{"compound": "LaScGa2", "space_group": "#123", "system": "Hf substitutional on La, substituted fraction x = 1/8", "method": "r²SCAN", "substitution energy [eV]": 1.54}